hybrid DFT (HSE06) run on Cd3S5SeZn3 [P3m1] finished: calculated largest spacing between adjacent energy levels near the Fermi level = 2.356 eV, calculated energy of the lowest unoccupied state relative to the highest occupied state = 2.356 eV
DFT (PBEsol) run on SeTeZn2 [Pm], Te-site Br (Br_Te) (site 1 of 3), 1 in 6 finished: calculated largest spacing between adjacent energy levels near the Fermi level = 0.718 eV, calculated energy of the lowest unoccupied state relative to the highest occupied state = 0.000 eV [observed: undoped ZnSe0.5Te0.5 (alloy, F-43m): band gap = 2.3 eV]
PBE0 run on ScAlO3 perovskite [Pnma], As substituting for O (site 1 of 2), 8.33% As (remark: doubtful) finished: calculated largest spacing between adjacent energy levels near the Fermi level = 1.636 eV, net magnetic moment of the simulation cell (spin only) = 0.000 μ_B, largest local spin magnetic moment μ_spin = 0.000 μ_B
r²SCANh run on LaYNb2O8 [C2] finished: calculated largest spacing between adjacent energy levels near the Fermi level = 5.029 eV, calculated energy of the lowest unoccupied state relative to the highest occupied state = 5.029 eV